Calculated properties

## oxidation of the Si–Si bond in the silicon cluster model SiH2(OH)-SiF3 by HO2⁻ in aqueous solution, 3 more waters included explicitly, 1 mol dm⁻³ etchant, oxidation proceeds stepwise
LC-ωPBE-D3(BJ)/SMD//B3LYP-D4 results
remark: this method missed its lab check
activation free energy at 25 °C (largest rise from the reactants or any earlier minimum): 55.2 kJ mol⁻¹
per-bond log10 TST rate (rate in s⁻¹) for 1 M etchant at T = 25 °C: 3.1

## ZnO (zinc oxide) (space group P6_3mc), wurtzite-type, stretched along [0001] with transverse and shear stresses relaxed to zero
DFT-r2SCAN results
tensile Cauchy stress σ at a strain of 1%: 1.45 GPa
tensile Cauchy stress σ at a strain of 2.5%: 3.93 GPa
tensile Cauchy stress σ at a strain of 5%: 8.26 GPa
tensile Cauchy stress σ at a strain of 7.5%: 13.0 GPa
tensile Cauchy stress σ at a strain of 10%: 18.1 GPa
tensile Cauchy stress σ at a strain of 12.5%: 22.8 GPa

## amorphous SiO2 with 4.1 Si-CH3 per nm², etch step (*O)2Si(CH3)2 + HF(g) + HF(g) → (*O)2SiF(CH3) + CH4(g) + HF(g) (HF replacing CH3, with a second HF as the proton's relay), at the Si that starts bonded to O at 1.64, O at 1.65, C at 1.84 and C at 1.85 Å, whose 1.85 Å bond breaks, 1.45 nm² cell
r2SCAN+rVV10 results
remark: may include the release of crowding strain; one patch of a glass that a learned potential made; one site of one small amorphous model
new Si-F bond length in the product: 1.59 Å

## CuAu-I ordered In0.5Ga0.5As (space group P-4m2), hydrogen interstitial complexed with a vacancy on the arsenic sublattice, In and Ga in alternate (001) planes (the real alloy is mostly random), charge +2, atom: Ga with 3 As at 2.40 to 2.41 Å, 3.1 Å from the defect
r2SCAN ΔSCF results
remark: such values missed their lab check, which had only other elements; one k-point can split like atoms by about 0.3 eV
Ga 2p core-level shift relative to the perfect crystal: 0.86 eV
Ga 2p initial-state CLS vs. defect-free bulk: 0.92 eV
core-hole screening component of the gallium 2p XPS chemical shift vs. the defect-free crystal: -0.06 eV